- ZnRh$_7$ (Fm$\bar{3}$m, No. 225): DFT-r2SCAN root-mean-square Fermi velocity 5.61 10⁵ m/s, plasma frequency along a 7.35 eV, plasma frequency along b 7.35 eV, plasma frequency along c 7.35 eV
- InNi$_2$Tb$_2$ (Cmmm, No. 65): DFT-r2SCAN root-mean-square Fermi velocity 5.28 10⁵ m/s, plasma frequency along a 5.21 eV, plasma frequency along b 2.75 eV, plasma frequency along c 4.74 eV
- D023 hafnium trialuminide: DFT-r2SCAN root-mean-square Fermi velocity 7.30 10⁵ m/s, plasma frequency along a 5.08 eV, plasma frequency along b 5.08 eV, plasma frequency along c 3.67 eV
- AlU$_2$ (C2/m, No. 12): DFT-r2SCAN root-mean-square Fermi velocity 2.09 10⁵ m/s, plasma frequency along a 2.47 eV, plasma frequency along b 2.69 eV, plasma frequency along c 3.34 eV
- Al$_5$MgLi$_2$ (I4/mmm, No. 139): DFT-r2SCAN root-mean-square Fermi velocity 10.86 10⁵ m/s, plasma frequency along a 7.99 eV, plasma frequency along b 7.99 eV, plasma frequency along c 7.36 eV
- Al$_{19}$Ni$_5$Y$_3$ (Cmcm, No. 63): DFT-r2SCAN root-mean-square Fermi velocity 4.27 10⁵ m/s, plasma frequency along a 3.76 eV, plasma frequency along b 2.30 eV, plasma frequency along c 1.81 eV
- Al$_3$Cu$_2$ (P$\bar{3}$m1, No. 164): DFT-r2SCAN root-mean-square Fermi velocity 10.67 10⁵ m/s, plasma frequency along a 6.42 eV, plasma frequency along b 6.42 eV, plasma frequency along c 5.79 eV
- Ir$_3$Mo (Pm$\bar{3}$m, No. 221): DFT-r2SCAN root-mean-square Fermi velocity 6.09 10⁵ m/s, plasma frequency along a 6.54 eV, plasma frequency along b 6.54 eV, plasma frequency along c 6.54 eV
- Heusler GaMnCo$_2$: DFT-r2SCAN root-mean-square Fermi velocity 2.79 10⁵ m/s, plasma frequency along a 3.18 eV, plasma frequency along b 3.18 eV, plasma frequency along c 3.18 eV
- BeNi$_3$Ti$_2$ (P6$_3$/mmc, No. 194): DFT-r2SCAN root-mean-square Fermi velocity 2.46 10⁵ m/s, plasma frequency along a 3.21 eV, plasma frequency along b 3.21 eV, plasma frequency along c 4.28 eV
- γ′-Ni3Al (Pm-3m): DFT-r2SCAN root-mean-square Fermi velocity 4.17 10⁵ m/s, plasma frequency along a 4.49 eV, plasma frequency along b 4.49 eV, plasma frequency along c 4.49 eV
- cubic Laves phase LaAl2 (Fd-3m): DFT-r2SCAN root-mean-square Fermi velocity 4.54 10⁵ m/s, plasma frequency along a 3.84 eV, plasma frequency along b 3.84 eV, plasma frequency along c 3.84 eV
- AlRh$_6$LaGe$_3$ (P$\bar{6}$m2, No. 187): DFT-r2SCAN root-mean-square Fermi velocity 3.75 10⁵ m/s, plasma frequency along a 2.84 eV, plasma frequency along b 2.84 eV, plasma frequency along c 3.42 eV
- B2 GaIr: DFT-r2SCAN root-mean-square Fermi velocity 7.21 10⁵ m/s, plasma frequency along a 4.84 eV, plasma frequency along b 4.84 eV, plasma frequency along c 4.84 eV
- Mo$_3$Ta$_5$ (P4/mmm, No. 123): DFT-r2SCAN root-mean-square Fermi velocity 5.77 10⁵ m/s, plasma frequency along a 7.34 eV, plasma frequency along b 7.34 eV, plasma frequency along c 5.44 eV
- Heusler GaMnIr$_2$: DFT-r2SCAN root-mean-square Fermi velocity 4.85 10⁵ m/s, plasma frequency along a 3.45 eV, plasma frequency along b 3.45 eV, plasma frequency along c 3.45 eV